First-principles data

Cd2SnGeO6 (R3), +1% biaxial strain in the (0001) plane; PET-MAD-S 1.6 (machine-learned potential); energy relative to the unstrained cell: 1.881 meV/atom; mean in-plane stress, positive in tension: 3.792 GPa
NiZnSn8 (C222), +0.75% biaxial strain in the (100) plane; DFT (r2SCAN); calculated band gap: 0.00 eV
GaB₃N₂P₂ (No. 25), P = 2 GPa; DFT (LDA); electron effective mass: 0.47 electron masses
YTiO₃ (No. 167); LAK (remark: doubtful: it includes the strain energy of another functional's geometry); formation energy: -3.49 eV per atom
Nb₂SSe₂Te (No. 156), (0001) biaxial strain, ε = +1%; PBE+D3(BJ); density of states within about 0.2 eV of the Fermi level: 0.964 states/eV per atom; energy relative to the unstrained cell: 2.059 meV/atom; mean in-plane stress, positive in tension: 1.712 GPa
ordered Si₀.₅Ge₀.₅ (No. 6), [010] axis strained uniaxially by +1.6%; GW (G₀W₀@PBE); calculated band gap: 0.60 eV; vs experiment: Si0.5Ge0.5 (alloy, amorphous): optical gap 1.43 eV (film, hydrogenated a-Si,Ge:H, about 50 at.% Ge, magnetron sputtered, Tauc plot)
Ge₂SiN₄ (No. 9), (001) biaxial strain, ε = -1.5%; PBE+D3(BJ) (remark: doubtful); hole mass (harmonic mean over directions): 1.374 m_e
CrI₂ (No. 4); hybrid DFT (HSE06); calculated band gap: 2.27 eV